Calculated properties

Ti₃Sr₂O₈ (space group C2/m, monoclinic) / HSE06 hybrid DFT / calculated band gap Eg 4.46 eV
Zr₄O₂SbS (space group P6̄m2, hexagonal) / HISS / calculated band gap Eg 0.00 eV
K₂Na₄I₅Cl (space group C2/m, monoclinic), sheared by +1.2% between the [010] and [001] axes / HSE06 hybrid DFT (remark: doubtful: the differences between the cells may be largely numerical noise or rounding) / calculated band gap Eg 4.50 eV
tI16-B₂CO / DD-RSH-CAM / calculated band gap Eg 4.99 eV
InAl3NSb3 (space group R3m) / DFT-LDA / calculated band gap Eg 0.00 eV
SiNH6F (space group R3m), at 0.5 GPa / rev-vdW-DF2 / calculated band gap Eg 4.88 eV
Cu₂SiSe₄ (space group I4̄2m, tetragonal), +2.4% (110) biaxial strain, out-of-plane dimension fixed / HSE06 hybrid DFT / calculated band gap Eg 0.00 eV
Co₈Ti₃Sc (space group R3m, rhombohedral) / HSE06 hybrid DFT / calculated band gap Eg 0.00 eV
GaY (space group Cmcm, orthorhombic), +1% [100] uniaxial strain / DFT (PBEsol) / calculated band gap Eg 0.00 eV
CuAuPtSc (space group Pmmm, orthorhombic), (001) plane strained biaxially by +1.5% / DFT (PBEsol) / calculated band gap Eg 0.00 eV
ordered BCl₀.₅Br₂.₅ (space group Pm, monoclinic) / r2SCANh / calculated band gap Eg 5.02 eV
Ga₅Fe₂Sr (space group Immm, orthorhombic) / HSE12s / calculated band gap Eg 0.00 eV
ZnBa₂SeO₆ (space group Fm3̄m, cubic), +2.4% [001] uniaxial strain / HSEsol / calculated band gap Eg 1.04 eV
CsPo (space group Pbam), +1% biaxial strain in the (001) plane / r2SCAN meta-GGA / calculated band gap Eg 0.92 eV
ordered Bi₂S₀.₅Te₂.₅ (space group Cm, monoclinic), sheared by +0.75% between the [010] and [001] axes / HSE06+D3(BJ) / calculated band gap Eg 0.89 eV
triclinic CaGe₂O₅ / DFT (PBEsol) / calculated band gap Eg 2.57 eV
GaAlZn₂Ag₂Se₆ (space group P1, triclinic) / HSE06 hybrid DFT / calculated band gap Eg 1.29 eV
barium borate (space group R3c, rhombohedral), -2% [0001] uniaxial strain / DFT-LDA / calculated band gap Eg 4.75 eV [observed: unstrained BaB2O4 (β, R3c): band gap 6.24 eV (single crystal, 298 K, indirect, optical absorption edge)]
Cu₃Nb₂ (space group I4/mmm, tetragonal) / r2SCAN meta-GGA / calculated band gap Eg 0.00 eV
CsBrF6 (space group R-3m), +1.5% uniaxial strain along [0001] / HSE06 hybrid DFT / calculated band gap Eg 5.27 eV
GeBiSbTe4, sheet, +1.2% biaxial strain in its plane / HSEsol / calculated band gap Eg 0.44 eV
HfTi2Zn2Al2 (space group C2/m) / HSE06 hybrid DFT / calculated band gap Eg 0.00 eV
Ir₄N (space group Pm3̄m, cubic) / TM / calculated band gap Eg 0.00 eV
Ni₆PdMn₂Fe₃ (space group Pmm2, orthorhombic) / HSE06 hybrid DFT (remark: doubtful: the cell isn't fully relaxed) / calculated band gap Eg 0.00 eV
Pt2Pd5 (space group C2/m), +2% biaxial strain in the (001) plane / WC / calculated band gap Eg 0.00 eV
alpha-carbon monoxide (space group P2₁3, cubic), under 1.5 GPa pressure / DD-RSH-CAM / calculated band gap Eg 11.87 eV
Sn₃S₂Te₄ (space group P3m1, trigonal), +3% [112̄0] uniaxial strain / HSE06+D3(BJ) / calculated band gap Eg 0.00 eV
PdYMg (space group P6₃/mmc, hexagonal) / HSE06 hybrid DFT / calculated band gap Eg 0.00 eV
Ga₂CuAsS₂ (space group I4̄m2, tetragonal) / SCAN / calculated band gap Eg 0.33 eV
Cu₄Ag₃InCo₂ (space group Amm2, orthorhombic) / HSE06 hybrid DFT / calculated band gap Eg 0.00 eV
Cd4Zn4Se7Te (space group Pmm2) / N12-SX / calculated band gap Eg 1.63 eV
W₂NbSe₄Te₂ (space group P3m1, trigonal) / mBEEF / calculated band gap Eg 0.00 eV